Computed values

a-InGaZnO$_4$ (cooling rate 270 K/ps), Zn atom (bonded to 4 O; 3.66 Å from the defect) at interstitial H (charge -1; as H on metal; nearest metals Ga at 1.8 Å, Zn at 1.8 Å, Zn at 2.0 Å, Ga at 2.7 Å and In at 3.5 Å) by r2SCAN (remark: not checked against measurements; a learned potential made the glass; usually not the lowest form at this charge; without the cell's charged background, about 0.2 eV higher per unit of positive charge; with the core hole its sign may differ) => initial-state Zn 1s binding-energy shift (relative to its element's mean in the defect-free film) -0.04 eV, initial-state Zn 1s binding-energy shift (relative to the same atom without the defect) 0.03 eV
gaseous AlH3(NHMe2)⁺, doublet, cation of: (dimethylamine)trihydridoaluminium by ωB97X-D3(BJ) => zero-point energy 3.117 eV
CO on OH/H-terminated Si(100)-(2×1), one of each per dimer, with the OH groups all on one side of the dimer row, coverage 0.85 per nm², reacted: its C on 2 Si, inserted into a surface bond, and in the surface 1 Si-Si bond opened by HSE06-D3//r2SCAN+rVV10 (remark: not checked against measurements; other products may be lower) => reactive adsorption energy from the gas (negative if exothermic) -0.40 eV
the reaction Rh(acac)(CO)2(g) + 3 (CH3)2NNH2(g) → Rh(s) + 3 CH3NCH2(g) + 3 HCN(g) + 4 CO(g) + 13/2 H2(g), acac: acetylacetonate by optB88-vdW//rev-vdW-DF2 (remark: this method missed its lab check, putting depositions too far uphill) => electronic reaction energy 9.48 eV, reaction free energy with each gas at 1 bar (200 °C) -1.10 eV, reaction free energy with each gas at 1 bar (300 °C) -2.89 eV, reaction free energy with each gas at 1 bar (400 °C) -4.68 eV
amorphous Si$_3$N$_4$ with 4.3 NH$_2$/nm² and 4.3 NH/nm², band of the antisymmetric N-H stretch of NH2 bonded to Si (the higher in wavenumber of 2 such; one mode per cell), cell covering 1.2 square nanometres by r2SCAN+rVV10 (remark: such values missed their lab check in r2SCAN+rVV10; one small patch, and a learned potential made the glass) => harmonic wavenumber 3604 cm-1, anharmonic wavenumber (Morse estimate) 3446 cm-1, harmonic wavenumber with D in place of H 2657 cm-1
single B-for-Ta substitution 0.8 Å under the terminating Si plane of TaSi$_2$(10$\bar{1}$2), boron relaxes away from the ideal site by r2SCAN+rVV10 on rescaled rev-vdW-DF2 geometries (remark: the same calculation in rev-vdW-DF2 missed its lab check on pure metals; a host atom moved far off its site; metastable, as the impurity lies lower away from the site) => substitution energy (B taken from gaseous BH3 minus 3/2 H2, Ta returned to solid Ta) 2.41 eV
rutile-structured TiO$_2$ with 1 beryllium substituted for titanium and 1 missing oxygen atom per 16 formula units, energetically most favorable arrangement found, stress-free (P1), referred to the ideal rutile cell with a ≤ b by PBEsol on r2SCAN+rVV10 geometries (remark: this method missed its lab check; the rutile cell is partly reconstructed; the rutile cell can't hold a distortion that may lower it) => optical permittivity along a 6.47, optical permittivity along b 6.51, optical permittivity along c 7.69
zinc-blende AlAs in F-43m, P on Al's site, charge +2, no free-carrier scattering, 1e20 defects/cm³ by HSE06 (partly with r2SCAN force constants) + T-matrix and Boltzmann transport (remark: the same calculation in r2SCAN missed its lab check on dopants that give free carriers; the defect's scattering is probably a little low) => mean phonon-defect scattering rate (0.5 THz) 0.0030 ns⁻¹, mean phonon-defect scattering rate (1 THz) 0.074 ns⁻¹, mean phonon-defect scattering rate (1.5 THz) 0.53 ns⁻¹, mean phonon-defect scattering rate (2 THz) 3.9 ns⁻¹, mean phonon-defect scattering rate (3 THz) 47 ns⁻¹, mean phonon-defect scattering rate (4 THz) 29 ns⁻¹
3C-SiC in F$\bar{4}$3m, C$_{i}$, 3C polytype, charge +1, spin 1/2, about D2 symmetry, nucleus: Si with 4 C at 1.87 to 1.89 Å, 7.35 Å from the atom with the most spin, mean of 4 alike by HSE06 (remark: the isotropic part lacks core polarization) => principal ²⁹Si hyperfine value (smallest in size) -6.43 MHz, principal ²⁹Si hyperfine value (middle in size) -6.47 MHz, principal ²⁹Si hyperfine value (largest in size) -6.96 MHz
Hf3≡O• dangling bond near the a-HfO$_2$/1L MoS$_2$ interface, 2.0 Å into the amorphous HfO2 from interface 1, Fermi level at the VBM of monolayer MoS2, against H2 molecules by HSE06+D3(BJ) (remark: one site in one model; the carrier is trapped on other atoms nearby; not checked against measurements) => formation energy from the H-passivated site (charge 0) 2.48 eV
MoSi$_2$–F–MoSi$_2$ sandwich with C11b-structure (110) leads and 7.1 interlayer atoms per nm², bottom layer named first, in-plane close-packed directions parallel by RPBE (remark: the same calculation in r2SCAN missed its lab check; an idealized interface; the parted faces rebuild; a lower structure may exist) => work of separation (at the weakest cut) 1.52 J/m²
SiHOC(CH$_3$)(CHC(CH$_3$)(O)) adsorbed at the Si-terminated (111) face of NiSi$_2$ by RPBE//rev-vdW-DF2 (remark: the same calculation in rev-vdW-DF2 missed its lab check) => formation energy (against CH4(g), H2O(g), SiH4(g) and H2(g)) 5.62 eV
a-SiO$_2$ with 4.1 surface OH sites per nm², band of the O-H stretch of OH bonded to Hf and Si (one mode per cell) at the reacting site before the step O-H* + (O)2HfCl2* → (O)3HfCl* + HCl (earlier: HfCl4 binds at O-H and loses Cl as HCl, then the grafted group loses Cl as HCl to another O-H), cell covering 1.5 square nanometres by r2SCAN+rVV10 (remark: not checked against measurements; one small patch, and a learned potential made the glass) => infrared intensity (per cell, field normal to the surface) 55 km/mol
C$_2$H$_6$ surface species on a RuAl(100) slab with aluminum termination by RPBE//rev-vdW-DF2 (remark: the same calculation in rev-vdW-DF2 missed its lab check) => adsorption energy (negative if bound) 0.08 eV, formation energy (against CH4(g) and H2(g)) 0.90 eV
gaseous HfCpH3, name: (cyclopentadienyl)trihydridohafnium by binary-encounter-Bethe (BEB) theory on Hartree-Fock orbitals with an ωB97M-V threshold (remark: not checked against measurements; Hartree-Fock's electronic state may differ from DFT's) => electron-impact ionization rate coefficient (Maxwellian electrons, kT = 2 eV) 5.2e-16 m³/s, electron-impact ionization rate coefficient (Maxwellian electrons, kT = 3 eV) 4.1e-15 m³/s, electron-impact ionization rate coefficient (Maxwellian electrons, kT = 5 eV) 2.5e-14 m³/s, electron-impact ionization rate coefficient (Maxwellian electrons, kT = 10 eV) 1.2e-13 m³/s
gas-phase reaction [Ba(NEt2)2]2 → 2 Ba(NEt2)2 by r2SCAN-D4//PBE0-D3(BJ) (remark: not checked against measurements) => dissociation enthalpy at 298 K 182.5 kJ/mol